First-principles data

[DFT (PBE)] InN2Y (space group Cm, #8) (remark: doubtful: it includes the strain energy of another functional's geometry): ΔEf = -0.70 eV/atom
[DFT (PBEsol)] B2MgO6Zr (space group R-3, #148): ΔEf = -2.89 eV/atom
[vdW-DF-cx] AsGa2In4P3Sb2 (space group Cm, #8): ΔEf = -0.15 eV/atom
[vdW-DF-cx] BaPbSn2O6 (space group P4/mmm) (remark: doubtful: it includes the strain energy of another functional's geometry): ΔEf = -1.98 eV/atom
[PET-OMAD-S (machine-learned potential)] Al3AsGa3N5 (space group Cm, #8): ΔEf = -0.72 eV/atom
[rVV10] O8Ta3Ti (space group P2/m, #10): ΔEf = -2.91 eV/atom
[DFT (PBEsol)] Cd3MgO8Zn4 (space group Pm, #6): ΔEf = -1.43 eV/atom
[r2SCAN meta-GGA] AlC2NbTi2 (space group P3m1, #156): ΔEf = -0.86 eV/atom
[PET-OMAD-S (machine-learned potential)] TiW6 (space group Fmmm, #69): ΔEf = -0.01 eV/atom
[SevenNet-l3i5 (machine-learned potential)] Lu2NAs (space group P3m1) (remark: doubtful: it relaxed to a cell whose proportions differ from the given one's by over 8%): ΔEf = -1.18 eV/atom
[DFT (PBE)] fluorite-type lead(II) fluoride: ΔEf = -2.42 eV/atom [experiment: formation enthalpy -675.99 kJ/mol (beta, 298.15 K)]
[DFT (PBE)] Au2Co7Sn3 (space group P3m1) (remark: doubtful: it includes the strain energy of another functional's geometry): ΔEf = 0.16 eV/atom